Computed values

3C-SiC (F-43m, No. 216), silicon vacancy, 3C polytype, charge +1, spin 1/2, about C2v symmetry, nucleus: C with 3 Si at 1.86 to 1.87 Å, 3.44 Å from the atom with the most spin, mean of 2 alike by PBEsol on HSE06 geometries (remark: a lower, rearranged state exists; the state is in doubt; may be spin-contaminated) -> ¹³C isotropic hyperfine parameter a_iso -9.22 MHz, b(¹³C) (where A∥ = a + 2b) -9.48 MHz, atomic spin population (Voronoi partitioning) -0.106 electrons